Simulation summary

rev-vdW-DF2 predicts that Al(dmap)Cl adsorbed on Al/Cu-terminated θ-CuAl2(101) (dmap: 1-dimethylamino-2-propoxide) has a Al-N bond length within the adsorbate of 2.07 Å, a longest C-N bond length within the adsorbate of 1.50 Å and a Al-Cl bond length within the adsorbate of 2.17 Å.